At the DFT-r2SCAN level, V4NiRu5 in P4/mmm shows an abs. cross section per particle volume (small sphere in water, 400–700 nm) of 6.5 μm²/μm³ and an abs. cross section per particle volume (small sphere in water, 700–1350 nm) of 3.0 μm²/μm³.
At the DFT-r2SCAN level, BaAgAu3 in Cmcm shows a bare conduction-electron plasma energy E_p of 3.32 eV, a smallest principal value of unscreened ħω_p of 1.88 eV, a LSPR quality factor −ε′/ε″ (λ = 633 nm) of 0.28, an opaque-surface solar absorptance α_sol of 43 %, a luminous transmittance T_lum for a 10 nm thin film of 33 % and a width of the hyperbolic region of 0.16 eV.
At the r2SCAN shifted to the HSE06 gap level, Th2N2Se in P-3m1 shows an ordinary refractive index at 589 nm of 2.78 and a n_c(589 nm) of 2.81.
According to DFT-r2SCAN, Sc2PdAu in P4/mmm has a bare plasma frequency ω_pl of 6.14 eV, a √⟨v_F²⟩ of 6.31 ×10⁵ m/s, a product of resistivity and mean free path of 8.56 ×10⁻¹⁶ Ω m², a smallest intraband plasma frequency of 6.09 eV, a maximum Drude plasma frequency of 6.25 eV and a ρ_0λ along the best axis of 8.53 ×10⁻¹⁶ Ω m².
At the DFT-r2SCAN level, SrIr3Si2 in Imma shows an electronic density of states at the Fermi level N(E_F) of 0.29 per eV per atom.
At the DFT-r2SCAN level, CaY3Co in Pm-3m shows a bare plasma frequency ω_pl of 2.32 eV, a √⟨v_F²⟩ of 2.20 ×10⁵ m/s and a product of resistivity and mean free path of 22.4 ×10⁻¹⁶ Ω m².
At the DFT-r2SCAN level, YRh4Ga2Al in R-3m shows a n(Y 4d) per atom summed over filled states of 2.1, a centroid of the occupied Y 4d PDOS (E_F = 0) of -3.22 eV, a n(Rh 4d) per atom summed over filled states of 8.4, a centroid of the occupied Rh 4d PDOS (E_F = 0) of -2.85 eV, a n(Ga 4s) per atom summed over filled states of 1.1 and a centroid of the occupied Ga 4s PDOS (E_F = 0) of -7.55 eV.
At the r2SCAN+rVV10 level, Ca3MgNi2 in C2/m shows a width of the hyperbolic region of 0.00 eV and a mean imaginary dielectric constant ε₂ due to interband transitions at wavelengths of 800 to 2500 nm of 30.
According to DFT-r2SCAN, MnIr2 in Pnma has an average volume of manganese atoms by Bader partitioning of 9.4 Å^3 and an average volume of iridium atoms by Bader partitioning of 16.0 Å^3.
According to DFT-r2SCAN, LaRh2Ga3 in Cmcm has a shortest Rh–Ga bond length of 2.47 Å and a shortest La–Ga bond length of 3.11 Å.
According to DFT-r2SCAN, TlAgBeF4 in P21/m has a shortest Be–F bond length of 1.55 Å, a shortest Ag–F bond length of 2.35 Å and a shortest Tl–F bond length of 2.70 Å.
At the DFT-r2SCAN level, Ag2Au4Zn5 in P2/m shows a bare conduction-electron plasma energy E_p of 6.26 eV, a smallest principal value of unscreened ħω_p of 5.37 eV, a LSPR quality factor −ε′/ε″ (λ = 633 nm) of 1.2, an opaque-surface solar absorptance α_sol of 22 %, a luminous transmittance T_lum for a 10 nm thin film of 25 % and a width of the hyperbolic region of 0.00 eV.